Computed values

| Formula | Symmetry | System | Theory | Remark | Surface energy σ [J/m2] |
|---|---|---|---|---|---|
| tetragonal Zn2CoMn | No. 139 | (100) surface, 7.3 Å thin film | LDA | doubtful: it includes the strain energy of another functional's geometry | 2.51 |
| rhombohedral Sn2Pd4Mg | No. 166 | (0001) surface, 21.7 Å thin film | PET-OMAD-S (machine-learned potential) | - | 0.74 |
| hexagonal BiHf4AsP2 | No. 187 | (11-20) surface, 5.6 Å thin film | HSE06 | doubtful: it includes the strain energy of another functional's geometry | 1.60 |
| tetragonal NiK2Cl4 | No. 139 | (001) surface, 15.0 Å thin film | r2SCAN+rVV10 | doubtful: it includes the strain energy of another functional's geometry | 0.19 |
| orthorhombic Zn6Cu5 | No. 71 | (001) surface, 11.3 Å thin film | SG4 | doubtful: it includes the strain energy of another functional's geometry | 1.41 |
| orthorhombic Bi2SnAu | No. 59 | (100) surface, 5.9 Å thin film | PET-OMat-S (machine-learned potential) | - | 0.35 |
| orthorhombic SnNi2Y2 | No. 71 | (010) surface, 8.3 Å thin film | PBEsol | - | 1.39 |
| trigonal ZrHf2SiC4 | No. 156 | (11-20) surface, 8.7 Å thin film | HSE06 | - | 1.69 |
| tetragonal SnAg2CaS4 | No. 121 | (100) surface, 6.1 Å thin film | PBEsol | - | 0.64 |
| Ir2AuZn3 | P4/mmm | (110) surface, 6.5 Å film | HISS | doubtful: it includes the strain energy of another functional's geometry | 1.75 |
| tetragonal Zn2SeTe | No. 122 | (110) surface, 10.4 Å thin film | PBEsol | - | 0.37 |
| orthorhombic Pt3Ti3Ge2Si | No. 44 | (100) surface, 8.3 Å thin film | r2SCAN | - | 2.17 |